DFT results

According to r2SCAN + spin-orbit coupling, ZrCu4Ag in F-43m (r2SCAN structure) has a Sharvin conductance per unit area through the (001) plane of 0.615 ×10¹⁵ S/m², a Sharvin conductance per unit area through the (110) plane of 0.654 ×10¹⁵ S/m² and a Sharvin conductance per unit area through the (111) plane of 0.640 ×10¹⁵ S/m².
At the HSE06 level, La3Sn5 in Cmcm (r2SCAN structure, axes b < a < c) shows a Sharvin conductance per unit area through the (001) plane of 0.302 ×10¹⁵ S/m², a Sharvin conductance per unit area through the (100) plane of 0.248 ×10¹⁵ S/m², a Sharvin conductance per unit area through the (010) plane of 0.245 ×10¹⁵ S/m², a Sharvin conductance per unit area through the (110) plane of 0.248 ×10¹⁵ S/m², a Sharvin conductance per unit area through the (101) plane of 0.283 ×10¹⁵ S/m² and a Sharvin conductance per unit area through the (011) plane of 0.275 ×10¹⁵ S/m².
According to HSE06, LuB2C in Pbam (r2SCAN structure, axes c < a < b) has a Sharvin conductance per unit area through the (001) plane of 0.522 ×10¹⁵ S/m², a Sharvin conductance per unit area through the (100) plane of 0.351 ×10¹⁵ S/m², a Sharvin conductance per unit area through the (010) plane of 0.301 ×10¹⁵ S/m², a Sharvin conductance per unit area through the (110) plane of 0.361 ×10¹⁵ S/m², a Sharvin conductance per unit area through the (101) plane of 0.486 ×10¹⁵ S/m² and a Sharvin conductance per unit area through the (011) plane of 0.479 ×10¹⁵ S/m².
At the r2SCAN level, SrZnSi in P63/mmc (r2SCAN structure) shows a Sharvin conductance per unit area through the (0001) plane of 0.0542 ×10¹⁵ S/m², a Sharvin conductance per unit area through the (10-10) plane of 0.120 ×10¹⁵ S/m², a Sharvin conductance per unit area through the (11-20) plane of 0.121 ×10¹⁵ S/m² and a Sharvin conductance per unit area through the (10-11) plane of 0.114 ×10¹⁵ S/m².
According to PBEsol, BaPtSi in P213 (r2SCAN structure) has a Sharvin conductance per unit area through the (001) plane of 0.168 ×10¹⁵ S/m², a Sharvin conductance per unit area through the (110) plane of 0.175 ×10¹⁵ S/m² and a Sharvin conductance per unit area through the (111) plane of 0.178 ×10¹⁵ S/m².
At the LAK level, LaRh in Cmcm (r2SCAN structure, axes a < c < b) shows a Sharvin conductance per unit area through the (111) plane of 0.273 ×10¹⁵ S/m².
At the r2SCAN + spin-orbit coupling level, Ni5Ga3Sn2 in Cmcm (r2SCAN structure, axes a < c < b) shows a Sharvin conductance per unit area through the (111) plane of 0.678 ×10¹⁵ S/m².
At the HSE06 level, C40 VSi2 in P6222 (remark: not checked against measurements) shows a Sharvin conductance per unit area through the (0001) plane of 0.343 ×10¹⁵ S/m², a Sharvin conductance per unit area through the (10-10) plane of 0.342 ×10¹⁵ S/m², a Sharvin conductance per unit area through the (11-20) plane of 0.352 ×10¹⁵ S/m², a Sharvin conductance per unit area through the (10-11) plane of 0.375 ×10¹⁵ S/m² and a ⟨G/A⟩ in the ballistic limit, averaged over all plane normals of 0.367 ×10¹⁵ S/m².
At the LAK level, LaNi2Al3 in Cmcm (r2SCAN structure, axes c < b < a) shows a Sharvin conductance per unit area through the (001) plane of 0.331 ×10¹⁵ S/m², a Sharvin conductance per unit area through the (100) plane of 0.424 ×10¹⁵ S/m², a Sharvin conductance per unit area through the (010) plane of 0.363 ×10¹⁵ S/m², a Sharvin conductance per unit area through the (110) plane of 0.395 ×10¹⁵ S/m², a Sharvin conductance per unit area through the (101) plane of 0.348 ×10¹⁵ S/m² and a Sharvin conductance per unit area through the (011) plane of 0.325 ×10¹⁵ S/m².
According to LAK, K6ZnBi5 in Pmmn (r2SCAN structure, axes a < c < b) (remark: without dispersion, so weakly bound layers or chains may lie too far apart; its Fermi surface is small, so slight doping could change this greatly) has a Sharvin conductance per unit area through the (111) plane of 0.0798 ×10¹⁵ S/m².
At the r2SCAN level, ThSi2-type BaGe2 (r2SCAN structure) shows a Sharvin conductance per unit area through the (001) plane of 0.179 ×10¹⁵ S/m², a Sharvin conductance per unit area through the (100) plane of 0.243 ×10¹⁵ S/m², a Sharvin conductance per unit area through the (110) plane of 0.255 ×10¹⁵ S/m², a Sharvin conductance per unit area through the (101) plane of 0.240 ×10¹⁵ S/m² and a Sharvin conductance per unit area through the (111) plane of 0.255 ×10¹⁵ S/m².
According to r2SCAN, LuIrGe in Pnma (r2SCAN structure, axes b < a < c) has a Sharvin conductance per unit area through the (111) plane of 0.234 ×10¹⁵ S/m².
At the LAK level, Na3Hg2 in P42/mnm (r2SCAN structure) shows a Sharvin conductance per unit area through the (001) plane of 0.349 ×10¹⁵ S/m², a Sharvin conductance per unit area through the (100) plane of 0.239 ×10¹⁵ S/m², a Sharvin conductance per unit area through the (110) plane of 0.240 ×10¹⁵ S/m², a Sharvin conductance per unit area through the (101) plane of 0.328 ×10¹⁵ S/m² and a Sharvin conductance per unit area through the (111) plane of 0.308 ×10¹⁵ S/m².
At the r2SCAN + spin-orbit coupling level, B2 ScCu in Pm-3m (remark: not checked against measurements) shows a Sharvin conductance per unit area through the (001) plane of 0.727 ×10¹⁵ S/m², a Sharvin conductance per unit area through the (110) plane of 0.807 ×10¹⁵ S/m², a Sharvin conductance per unit area through the (111) plane of 0.834 ×10¹⁵ S/m² and a ⟨G/A⟩ in the ballistic limit, averaged over all plane normals of 0.803 ×10¹⁵ S/m².
At the TASK level, V3B2 in P4/mbm (remark: not checked against measurements) shows a Sharvin conductance per unit area through the (001) plane of 0.691 ×10¹⁵ S/m², a Sharvin conductance per unit area through the (100) plane of 0.488 ×10¹⁵ S/m², a Sharvin conductance per unit area through the (110) plane of 0.477 ×10¹⁵ S/m², a Sharvin conductance per unit area through the (101) plane of 0.630 ×10¹⁵ S/m², a Sharvin conductance per unit area through the (111) plane of 0.591 ×10¹⁵ S/m² and a ⟨G/A⟩ in the ballistic limit, averaged over all plane normals of 0.539 ×10¹⁵ S/m².
According to HSE06, ZrSi2 in Cmcm (r2SCAN structure, axes c < a < b) has a Sharvin conductance per unit area through the (001) plane of 0.372 ×10¹⁵ S/m², a Sharvin conductance per unit area through the (100) plane of 0.330 ×10¹⁵ S/m², a Sharvin conductance per unit area through the (010) plane of 0.205 ×10¹⁵ S/m², a Sharvin conductance per unit area through the (110) plane of 0.326 ×10¹⁵ S/m², a Sharvin conductance per unit area through the (101) plane of 0.344 ×10¹⁵ S/m² and a Sharvin conductance per unit area through the (011) plane of 0.367 ×10¹⁵ S/m².